Computed values

Rb8Hg2Al5VTe16 (P-42m) by r2SCAN+rVV10 => shear modulus 13 GPa, Young's modulus 33 GPa
η-carbide-type Ir₂Ti₄O by r2SCAN => shear modulus 92 GPa, Young's modulus 243 GPa
hexagonal PtMg₃ (P6₃cm) by r2SCAN => shear modulus 29 GPa, Young's modulus 77 GPa
tetragonal Ni₅GeB₂ (I4/mcm) by r2SCAN => shear modulus 47 GPa, Young's modulus 132 GPa
monoclinic AlCuF₆ (P2₁/c) by r2SCAN+rVV10 => shear modulus 60 GPa, Young's modulus 134 GPa
Th2NiPtSn2 (P-4m2) by r2SCAN+rVV10 => shear modulus 50 GPa, Young's modulus 132 GPa
TbFeSi2 (P21/m) by r2SCAN => shear modulus 75 GPa, Young's modulus 181 GPa
orthorhombic Ti₅Mg₂C₂N₅ (Immm) by r2SCAN => shear modulus 197 GPa, Young's modulus 466 GPa
In2Se2S (R3m) by r2SCAN+rVV10 => shear modulus 16 GPa, Young's modulus 42 GPa
monoclinic MgRbSiTe₃ (C2/m) by r2SCAN+rVV10 => shear modulus 15 GPa, Young's modulus 37 GPa
KBC7 (Pmmm) by r2SCAN => shear modulus 69 GPa, Young's modulus 170 GPa
orthorhombic Ni₅Sr₂KGe₅ (Amm2) by r2SCAN+rVV10 => shear modulus 29 GPa, Young's modulus 71 GPa
tetragonal AlZnPt₂ (P4/mmm) by r2SCAN+rVV10 => shear modulus 86 GPa, Young's modulus 228 GPa
orthorhombic Zr₁₆Al₅N₁₂ (Pmma) by r2SCAN => shear modulus 118 GPa, Young's modulus 295 GPa
orthorhombic Ag₂RbI₃ (Pnma) by r2SCAN+rVV10 => shear modulus 6 GPa, Young's modulus 16 GPa
triclinic Ni₉O₁₄ (P1̄) by r2SCAN+U => shear modulus 75 GPa, Young's modulus 189 GPa